Relaxed structures from a DFT study of these cases, among others:
- the reaction 1/2 Br2(g) → Br(surface) on initially bare W(110), after adsorbing 1.2 Br per nm²
- the reaction Br(g) → Br(surface) on initially bare W(110), after adsorbing 1.2 Br per nm²
- the reaction HBr(g) → Br(surface) + 1/2 H2(g) on initially bare W(110), after adsorbing 1.2 Br per nm²
- the removal of one surface atom as W(g) on initially bare W(110), after adsorbing 1.2 Br per nm²
- the removal of one surface atom as W(g) on bare W(110)
- the reaction 1/2 Br2(g) → Br(surface) on initially bare W(110), after adsorbing 3.5 Br per nm²
- the reaction Br(g) → Br(surface) on initially bare W(110), after adsorbing 3.5 Br per nm²
- the reaction HBr(g) → Br(surface) + 1/2 H2(g) on initially bare W(110), after adsorbing 3.5 Br per nm²

They can include metastable forms and reference structures, such as a clean host or a free molecule. Learned potentials proposed many of the starting structures, and made any amorphous part.

The surface at one coverage (BrW60), relaxed in r2SCAN+rVV10 with the first 24 atoms held:
61
Lattice="10.4849 0 0 -3.8127 8.0879 0 0 0 28" pbc="T T F"
W 1.43 0.674 2
W 6.672 0.674 2
W -0.953 2.022 2
W 4.289 2.022 2
W 1.906 3.37 2
W 7.149 3.37 2
W -0.477 4.718 2
W 4.766 4.718 2
W -2.86 6.066 2
W 2.383 6.066 2
W 0 7.414 2
W 5.242 7.414 2
W 0 0 4.235
W 5.242 0 4.235
W 2.86 1.348 4.235
W 8.102 1.348 4.235
W 0.477 2.696 4.235
W 5.719 2.696 4.235
W -1.906 4.044 4.235
W 3.336 4.044 4.235
W 0.953 5.392 4.235
W 6.196 5.392 4.235
W -1.43 6.74 4.235
W 3.813 6.74 4.235
W 1.431 0.674 6.469
W 6.671 0.673 6.476
W -0.954 2.022 6.471
W 4.289 2.023 6.474
W 1.908 3.371 6.479
W 7.148 3.369 6.469
W -0.476 4.719 6.47
W 4.765 4.717 6.479
W -2.859 6.067 6.471
W 2.384 6.063 6.478
W 0.002 7.415 6.476
W 5.241 7.414 6.47
W 8.098 1.346 8.706
W 2.855 1.352 8.719
W 0.469 2.684 8.7
W 5.719 2.701 8.719
W -1.905 4.043 8.709
W 3.336 4.045 8.729
W 0.957 5.386 8.725
W 6.21 5.391 8.7
W -1.426 6.742 8.706
W 3.815 6.733 8.725
W 1.431 8.085 8.713
W 6.672 8.086 8.708
W 1.434 0.681 10.874
W 6.689 0.666 10.877
W -0.948 2.028 10.863
W 4.315 1.969 10.875
W 1.9 3.337 10.907
W 7.141 3.371 10.874
W -0.489 4.715 10.86
W 4.795 4.702 10.908
W 2.36 6.116 10.912
W 7.617 6.066 10.863
W -0.004 7.398 10.877
W 5.253 7.421 10.86
Br 3.056 4.636 12.982

The surface at one coverage (Br3W60), relaxed in r2SCAN+rVV10 with the first 24 atoms held:
63
Lattice="10.4849 0 0 -3.8127 8.0879 0 0 0 28" pbc="T T F"
W 1.43 0.674 2
W 6.672 0.674 2
W -0.953 2.022 2
W 4.289 2.022 2
W 1.906 3.37 2
W 7.149 3.37 2
W -0.477 4.718 2
W 4.766 4.718 2
W -2.86 6.066 2
W 2.383 6.066 2
W 0 7.414 2
W 5.242 7.414 2
W 0 0 4.235
W 5.242 0 4.235
W 2.86 1.348 4.235
W 8.102 1.348 4.235
W 0.477 2.696 4.235
W 5.719 2.696 4.235
W -1.906 4.044 4.235
W 3.336 4.044 4.235
W 0.953 5.392 4.235
W 6.196 5.392 4.235
W -1.43 6.74 4.235
W 3.813 6.74 4.235
W 1.432 0.673 6.472
W 6.673 0.678 6.476
W -0.953 2.022 6.469
W 4.29 2.021 6.477
W 1.907 3.372 6.469
W 7.146 3.37 6.478
W -0.476 4.719 6.473
W 4.767 4.718 6.475
W 2.384 6.068 6.479
W 7.623 6.065 6.471
W 0.002 7.412 6.474
W 5.242 7.413 6.478
W 5.244 0.003 8.725
W 2.846 1.345 8.698
W 8.102 1.349 8.713
W 0.467 2.7 8.703
W 5.71 2.697 8.722
W -1.907 4.047 8.694
W 3.327 4.034 8.705
W 0.956 5.395 8.713
W 6.2 5.389 8.723
W -1.414 6.731 8.709
W 3.829 6.738 8.71
W -3.809 8.082 8.707
W 6.709 0.625 10.889
W 1.446 0.672 10.851
W -0.92 2.025 10.854
W 4.292 2.036 10.92
W 1.946 3.335 10.856
W 7.165 3.35 10.884
W -0.473 4.692 10.896
W 4.723 4.742 10.898
W 7.621 6.03 10.883
W 2.367 6.057 10.899
W -0.037 7.455 10.879
W 5.226 7.473 10.902
Br 6.019 2.02 13.009
Br 0.649 6.037 13.007
Br 5.907 6.038 12.997

The surface at one coverage (Br3W60), relaxed in r2SCAN+rVV10 with the first 24 atoms held:
63
Lattice="10.4849 0 0 -3.8127 8.0879 0 0 0 28" pbc="T T F"
W 1.43 0.674 2
W 6.672 0.674 2
W -0.953 2.022 2
W 4.289 2.022 2
W 1.906 3.37 2
W 7.149 3.37 2
W -0.477 4.718 2
W 4.766 4.718 2
W -2.86 6.066 2
W 2.383 6.066 2
W 0 7.414 2
W 5.242 7.414 2
W 0 0 4.235
W 5.242 0 4.235
W 2.86 1.348 4.235
W 8.102 1.348 4.235
W 0.477 2.696 4.235
W 5.719 2.696 4.235
W -1.906 4.044 4.235
W 3.336 4.044 4.235
W 0.953 5.392 4.235
W 6.196 5.392 4.235
W -1.43 6.74 4.235
W 3.813 6.74 4.235
W 1.432 0.67 6.472
W 6.67 0.677 6.477
W -0.952 2.022 6.472
W 4.289 2.023 6.476
W 1.907 3.369 6.477
W 7.148 3.368 6.47
W -0.476 4.718 6.471
W 4.766 4.717 6.477
W -2.86 6.067 6.473
W 2.385 6.064 6.474
W 0.001 7.413 6.479
W 5.241 7.414 6.471
W 5.258 0 8.708
W 2.844 1.345 8.716
W 8.098 1.355 8.71
W 0.471 2.681 8.698
W 5.72 2.699 8.722
W 3.332 4.039 8.719
W -1.903 4.058 8.702
W 0.96 5.39 8.718
W 6.204 5.378 8.696
W -1.428 6.744 8.715
W 3.812 6.737 8.714
W 6.675 8.079 8.714
W -0.47 4.659 10.842
W 5.244 7.435 10.846
W 6.704 0.621 10.903
W 1.42 0.732 10.911
W -0.941 2.013 10.85
W 4.311 2.005 10.866
W 1.938 3.328 10.919
W 7.139 3.417 10.912
W 4.757 4.752 10.882
W 7.62 6.029 10.9
W 2.332 6.121 10.915
W 0.004 7.365 10.89
Br 6.033 2.063 12.994
Br 3.012 4.686 13.004
Br -1.72 7.354 12.994

The surface at one coverage (Br4W60), relaxed in r2SCAN+rVV10 with the first 24 atoms held:
64
Lattice="10.4849 0 0 -3.8127 8.0879 0 0 0 28" pbc="T T F"
W 1.43 0.674 2
W 6.672 0.674 2
W -0.953 2.022 2
W 4.289 2.022 2
W 1.906 3.37 2
W 7.149 3.37 2
W -0.477 4.718 2
W 4.766 4.718 2
W -2.86 6.066 2
W 2.383 6.066 2
W 0 7.414 2
W 5.242 7.414 2
W 0 0 4.235
W 5.242 0 4.235
W 2.86 1.348 4.235
W 8.102 1.348 4.235
W 0.477 2.696 4.235
W 5.719 2.696 4.235
W -1.906 4.044 4.235
W 3.336 4.044 4.235
W 0.953 5.392 4.235
W 6.196 5.392 4.235
W -1.43 6.74 4.235
W 3.813 6.74 4.235
W 1.431 0.674 6.474
W 6.673 0.674 6.474
W -0.954 2.022 6.474
W 4.288 2.022 6.474
W 1.907 3.369 6.474
W 7.15 3.369 6.474
W -0.478 4.718 6.474
W 4.765 4.718 6.474
W 2.382 6.064 6.475
W 7.624 6.064 6.475
W 0.001 7.416 6.475
W 5.243 7.416 6.475
W 5.229 0.003 8.705
W 10.471 0.003 8.705
W 2.852 1.35 8.715
W 8.094 1.35 8.715
W 0.477 2.696 8.697
W 5.719 2.696 8.697
W -1.899 4.043 8.715
W 3.344 4.043 8.715
W 0.967 5.389 8.705
W 6.209 5.389 8.705
W -1.43 6.74 8.715
W 3.813 6.74 8.715
W 1.453 0.696 10.893
W 6.695 0.696 10.893
W -0.927 2.001 10.883
W 4.315 2.001 10.883
W 1.881 3.391 10.883
W 7.123 3.391 10.883
W -0.5 4.696 10.893
W 4.743 4.696 10.893
W 2.35 6.113 10.879
W 7.592 6.113 10.879
W 0.033 7.367 10.88
W 5.275 7.367 10.88
Br 3.157 0.673 13.01
Br 8.399 0.673 13.01
Br -2.203 4.72 13.01
Br 3.039 4.72 13.01

The surface at one coverage (Br6W60), relaxed in r2SCAN+rVV10 with the first 24 atoms held:
66
Lattice="10.4849 0 0 -3.8127 8.0879 0 0 0 28" pbc="T T F"
W 1.43 0.674 2
W 6.672 0.674 2
W -0.953 2.022 2
W 4.289 2.022 2
W 1.906 3.37 2
W 7.149 3.37 2
W -0.477 4.718 2
W 4.766 4.718 2
W -2.86 6.066 2
W 2.383 6.066 2
W 0 7.414 2
W 5.242 7.414 2
W 0 0 4.235
W 5.242 0 4.235
W 2.86 1.348 4.235
W 8.102 1.348 4.235
W 0.477 2.696 4.235
W 5.719 2.696 4.235
W -1.906 4.044 4.235
W 3.336 4.044 4.235
W 0.953 5.392 4.235
W 6.196 5.392 4.235
W -1.43 6.74 4.235
W 3.813 6.74 4.235
W 1.432 0.669 6.487
W 6.672 0.674 6.462
W -0.951 2.02 6.468
W 4.287 2.023 6.481
W 1.906 3.367 6.468
W 7.149 3.372 6.481
W -0.474 4.713 6.487
W 4.766 4.718 6.462
W -2.857 6.064 6.468
W 2.381 6.067 6.481
W 0 7.411 6.468
W 5.243 7.416 6.481
W 2.861 1.344 8.718
W 8.107 1.346 8.709
W 0.478 2.692 8.724
W 5.726 2.682 8.688
W -1.904 4.041 8.718
W 3.334 4.039 8.709
W 0.954 5.388 8.718
W 6.2 5.39 8.709
W -1.428 6.736 8.724
W 3.82 6.726 8.688
W -3.81 8.085 8.719
W 1.428 8.083 8.709
W 6.688 0.641 10.815
W -0.958 2.046 10.846
W 1.889 3.39 10.846
W 4.782 4.685 10.815
W -2.864 6.09 10.846
W -0.017 7.434 10.846
W 4.311 2.028 10.944
W 7.129 3.357 10.943
W 2.405 6.072 10.944
W 5.222 7.401 10.943
W 1.465 0.599 10.962
W -0.441 4.643 10.961
Br 9.984 0.759 13.045
Br 2.595 2.226 13.046
Br 8.077 4.803 13.046
Br 0.688 6.269 13.046
Br 6.16 1.76 13.073
Br 4.254 5.805 13.073

The surface at one coverage (Br9W60), relaxed in r2SCAN+rVV10 with the first 24 atoms held:
69
Lattice="10.4849 0 0 -3.8127 8.0879 0 0 0 28" pbc="T T F"
W 1.43 0.674 2
W 6.672 0.674 2
W -0.953 2.022 2
W 4.289 2.022 2
W 1.906 3.37 2
W 7.149 3.37 2
W -0.477 4.718 2
W 4.766 4.718 2
W -2.86 6.066 2
W 2.383 6.066 2
W 0 7.414 2
W 5.242 7.414 2
W 0 0 4.235
W 5.242 0 4.235
W 2.86 1.348 4.235
W 8.102 1.348 4.235
W 0.477 2.696 4.235
W 5.719 2.696 4.235
W -1.906 4.044 4.235
W 3.336 4.044 4.235
W 0.953 5.392 4.235
W 6.196 5.392 4.235
W -1.43 6.74 4.235
W 3.813 6.74 4.235
W 1.43 0.674 6.46
W 6.672 0.674 6.483
W -0.953 2.022 6.483
W 4.289 2.022 6.471
W 1.906 3.37 6.483
W 7.149 3.37 6.46
W -0.477 4.718 6.471
W 4.766 4.718 6.483
W -2.859 6.066 6.483
W 2.383 6.066 6.46
W 0 7.414 6.483
W 5.243 7.414 6.471
W 0 0 8.722
W 5.243 -0.001 8.694
W 2.86 1.348 8.722
W 8.102 1.349 8.694
W 0.477 2.695 8.694
W 5.719 2.696 8.722
W -1.906 4.044 8.722
W 3.336 4.045 8.694
W 0.953 5.392 8.722
W 6.196 5.391 8.694
W -1.43 6.741 8.694
W 3.813 6.74 8.722
W 1.43 0.674 10.941
W 6.672 0.674 10.913
W -0.953 2.022 10.913
W 4.289 2.022 10.865
W 1.906 3.37 10.914
W 7.149 3.37 10.941
W -0.476 4.718 10.865
W 4.766 4.718 10.913
W -2.86 6.066 10.913
W 2.383 6.066 10.941
W 0 7.414 10.913
W 5.242 7.414 10.865
Br 4.945 0.632 12.894
Br 8.4 0.717 12.894
Br 0.179 3.328 12.894
Br 3.634 3.413 12.894
Br 5.898 6.024 12.894
Br -1.132 6.109 12.894
Br 1.43 0.675 13.606
Br 7.149 3.371 13.606
Br 2.383 6.067 13.606

The surface at one coverage (Br12W60, net moment 1.9 μB), relaxed in r2SCAN+rVV10 with the first 24 atoms held:
72
Lattice="10.4849 0 0 -3.8127 8.0879 0 0 0 28" pbc="T T F"
W 1.43 0.674 2
W 6.672 0.674 2
W -0.953 2.022 2
W 4.289 2.022 2
W 1.906 3.37 2
W 7.149 3.37 2
W -0.477 4.718 2
W 4.766 4.718 2
W -2.86 6.066 2
W 2.383 6.066 2
W 0 7.414 2
W 5.242 7.414 2
W 0 0 4.235
W 5.242 0 4.235
W 2.86 1.348 4.235
W 8.102 1.348 4.235
W 0.477 2.696 4.235
W 5.719 2.696 4.235
W -1.906 4.044 4.235
W 3.336 4.044 4.235
W 0.953 5.392 4.235
W 6.196 5.392 4.235
W -1.43 6.74 4.235
W 3.813 6.74 4.235
W 1.421 0.673 6.456
W 6.67 0.675 6.474
W 4.285 2.026 6.474
W 9.531 2.017 6.483
W 1.913 3.37 6.471
W 7.149 3.368 6.46
W -0.476 4.713 6.457
W 4.772 4.722 6.499
W 2.39 6.064 6.459
W 7.621 6.064 6.485
W -0.005 7.413 6.483
W 5.244 7.415 6.477
W 5.259 0.003 8.668
W 8.109 1.348 8.698
W 2.849 1.353 8.721
W 0.482 2.686 8.667
W 5.723 2.696 8.726
W 3.33 4.048 8.712
W 8.566 4.057 8.703
W 0.968 5.389 8.69
W 6.211 5.4 8.746
W -1.439 6.749 8.676
W 3.81 6.75 8.729
W 6.676 8.07 8.739
W -0.474 4.739 10.751
W 0.066 7.423 10.836
W 6.659 0.686 10.905
W -0.915 2.046 10.904
W 4.277 2.021 10.857
W 1.841 3.339 10.905
W 7.127 3.389 10.875
W 4.75 4.737 10.901
W 5.21 7.422 10.86
W 1.384 0.661 10.977
W 2.343 6.065 10.973
Br -1.774 6.3 12.247
Br 4.891 0.624 12.907
Br 8.356 0.83 12.876
Br 3.553 3.397 12.871
Br 0.069 3.538 12.928
Br 5.516 6.043 13.072
Br 1.354 0.772 13.623
Br 2.2 6.026 13.597
Br 7.218 3.486 13.685
W 6.671 5.551 15.236
Br -1.557 5.498 16.029
Br 5.88 7.563 16.339
Br 5.235 4.043 16.429

The surface at one coverage (Br12W60, net moment 1.9 μB), relaxed in r2SCAN+rVV10 with the first 24 atoms held:
72
Lattice="10.4849 0 0 -3.8127 8.0879 0 0 0 28" pbc="T T F"
W 1.43 0.674 2
W 6.672 0.674 2
W -0.953 2.022 2
W 4.289 2.022 2
W 1.906 3.37 2
W 7.149 3.37 2
W -0.477 4.718 2
W 4.766 4.718 2
W -2.86 6.066 2
W 2.383 6.066 2
W 0 7.414 2
W 5.242 7.414 2
W 0 0 4.235
W 5.242 0 4.235
W 2.86 1.348 4.235
W 8.102 1.348 4.235
W 0.477 2.696 4.235
W 5.719 2.696 4.235
W -1.906 4.044 4.235
W 3.336 4.044 4.235
W 0.953 5.392 4.235
W 6.196 5.392 4.235
W -1.43 6.74 4.235
W 3.813 6.74 4.235
W 1.421 0.673 6.456
W 6.67 0.675 6.474
W 4.285 2.026 6.474
W 9.531 2.017 6.483
W 1.913 3.37 6.471
W 7.149 3.368 6.46
W -0.476 4.713 6.457
W 4.772 4.722 6.498
W 2.39 6.064 6.459
W 7.621 6.064 6.485
W -0.005 7.413 6.483
W 5.244 7.415 6.477
W 5.259 0.003 8.668
W 8.109 1.348 8.698
W 2.849 1.353 8.722
W 0.482 2.686 8.667
W 5.723 2.696 8.726
W 3.33 4.048 8.712
W 8.566 4.057 8.703
W 0.968 5.389 8.69
W 6.211 5.4 8.746
W -1.439 6.749 8.676
W 3.81 6.75 8.729
W 6.676 8.07 8.739
W -0.474 4.739 10.751
W 0.066 7.423 10.836
W 6.659 0.686 10.905
W -0.915 2.046 10.904
W 4.277 2.021 10.857
W 1.841 3.339 10.905
W 7.127 3.389 10.875
W 4.75 4.737 10.901
W 5.21 7.422 10.86
W 1.384 0.661 10.977
W 2.343 6.065 10.973
Br -1.773 6.3 12.247
Br 4.892 0.624 12.907
Br 8.356 0.83 12.876
Br 3.553 3.397 12.87
Br 0.069 3.538 12.928
Br 5.516 6.043 13.072
Br 1.355 0.772 13.624
Br 2.2 6.026 13.597
Br 7.218 3.485 13.686
W 6.67 5.55 15.236
Br -1.558 5.495 16.032
Br 5.88 7.563 16.339
Br 5.232 4.043 16.428
